We ran r²SCAN on Mo<sub>2</sub>ScYC<sub>3</sub> in Cm and found that its mean imaginary dielectric constant ε₂ due to interband transitions at wavelengths of 800 to 2500 nm is 28.

When Cr<sub>5</sub>Mo<sub>3</sub> in Cmmm is calculated with r²SCAN, the mean imaginary dielectric constant ε₂ due to interband transitions at wavelengths of 800 to 2500 nm is 25.

When Ga<sub>2</sub>PtRh in P4/mmm is calculated with r²SCAN, the mean imaginary dielectric constant ε₂ due to interband transitions at wavelengths of 800 to 2500 nm is 17.

We ran r²SCAN on GaHfCo<sub>2</sub> in P4/mmm and found that its mean imaginary dielectric constant ε₂ due to interband transitions at wavelengths of 800 to 2500 nm is 19.

When Hf4Zn in I4/mmm is calculated with r²SCAN, the mean imaginary dielectric constant ε₂ due to interband transitions at wavelengths of 800 to 2500 nm is 36.

When ScSrAs in P4/nmm is calculated with r2SCAN+rVV10, the mean imaginary dielectric constant ε₂ due to interband transitions at wavelengths of 800 to 2500 nm is 12.

When CoMnScP<sub>2</sub> in I-4m2 is calculated with r²SCAN, the mean imaginary dielectric constant ε₂ due to interband transitions at wavelengths of 800 to 2500 nm is 29.

We ran r²SCAN on HfRhAu2 in Pmmn and found that its mean imaginary dielectric constant ε₂ due to interband transitions at wavelengths of 800 to 2500 nm is 25.